Simulation summary

rev-vdW-DF2 with spin-orbit coupling run on 4-layer stack of MoSi2N4 in AbBcBbA CaAbAaC AbBcBbA BcCaCcB stacking, stacking order: bottom → top, anions: uppercase (remark: not checked against measurements) finished: mean electrostatic potential at layer 2's atoms minus layer 1's (from the bottom) = -129.6 mV, mean electrostatic potential at layer 3's atoms minus layer 2's (from the bottom) = 134.0 mV, mean electrostatic potential at layer 4's atoms minus layer 3's (from the bottom) = 132.7 mV
r²SCAN+rVV10 run on 3-layer stack of α-In2Se3-type In2S3 (fourfold side up) in AcBbA BaCcB CbAaC stacking, stacking order: bottom → top, anions: uppercase (remark: not checked against measurements; rough, as the gap is nearly or fully closed) finished: mean electrostatic potential at layer 2's atoms minus layer 1's (from the bottom) = 965.4 mV, electron transfer upward from layer 1 to layer 2 = 15.97 ×10¹² cm⁻², mean electrostatic potential at layer 3's atoms minus layer 2's (from the bottom) = 976.2 mV, electron transfer upward from layer 2 to layer 3 = 15.54 ×10¹² cm⁻²
rev-vdW-DF2 with spin-orbit coupling run on MoS2 multilayer of 6 layers stacked AbA CaC AbA BcB CaC AbA, stacking order: bottom → top, anions: uppercase (remark: not checked against measurements) finished: mean electrostatic potential at layer 2's atoms minus layer 1's (from the bottom) = 70.3 mV, mean electrostatic potential at layer 3's atoms minus layer 2's (from the bottom) = -61.9 mV, mean electrostatic potential at layer 4's atoms minus layer 3's (from the bottom) = -63.3 mV, mean electrostatic potential at layer 5's atoms minus layer 4's (from the bottom) = -63.4 mV, mean electrostatic potential at layer 6's atoms minus layer 5's (from the bottom) = -71.5 mV